Simulation summary

| formula | symmetry | system | method | remark | result |
|---|---|---|---|---|---|
| RbHgBr3 | C2/m | - | HSE | - | minimum distance between any two atoms 2.566 Å |
| Mg3Rh3Bi | R-3m | - | OFR2 | - | density of states within about 0.4 eV of the Fermi energy 0.433 states/eV per atom |
| gamma′-Ni3Al | Pm-3m | Ge_{Al}, doped with 25% germanium | PBEsol+DMFT | - | largest long-lived d-shell local moment in the paramagnetic state 0.137 Bohr magnetons; maximum equal-time d-shell moment 1.000 Bohr magnetons |
| Mg2Zn3STe4 | R3m | - | GGA-PBEsol | without LO-TO splitting | top zone-centre optical mode 358 1/cm |
| HfTa2Nb3N6 | P-6m2 | neutral N_{i}, supercell size: 48 atoms | GGA-PBEsol | - | density of states within about 0.4 eV of the Fermi energy 0.226 states/eV per atom |
| CdSn2Se2S | I4/mmm | - | r²SCAN+rVV10 | - | a-axis length 4.179 Å; lattice parameter c 17.23 Å; calculated density 5.958 g/cm3; average distance from each atom to its closest neighbor 2.698 Å; mean S–neighbor distance (6 nearest neighbors) 2.868 Å; mean Se–neighbor distance (6 nearest neighbors) 2.957 Å |
| Ti6C5 (110) | C2/m | thickness t = 13.1 Å | DFT-LDA | doubtful: it includes the strain energy of another functional's geometry | surface energy σ 3.13 J/m2 |
| Hf3ZrSe7Te | P3m1 | neutral Se vacancy (site 5 of 7), 36-atom cell | mBEEF | - | density of states within about 0.4 eV of the Fermi energy 0.315 states/eV per atom |
| Ba3SrNb2O9 | P-3m1 | H_{O} (6-fold site), 1 out of 18 | LAK | doubtful: the moment doesn't fit the electron count, so bands are partly filled on this k-mesh | computed maximum bandgap in the neighbourhood of the Fermi energy 3.458 eV; computed electronic gap between occupied and empty levels 0.000 eV |
| Y2CoNi3Ga4 | P-4m2 | neutral V_{Ni} (4-fold site), pure-element reservoirs, 30-atom supercell | HSE | doubtful: it includes the strain energy of another functional's geometry | ΔE_f 1.10 eV |
| TaMoRu3Pt3 | P-6m2 | Ni_{Ru}, 1 out of 9 | r²SCAN+rVV10 | - | density of states within about 0.4 eV of the Fermi energy 0.602 states/eV per atom |
| β1-Cu3Al | Fm-3m | V substituting for Cu (next to 4 Al and 4 Cu), 1 in 24 | GGA-PBEsol | - | substitution energy E_sub 1.08 eV |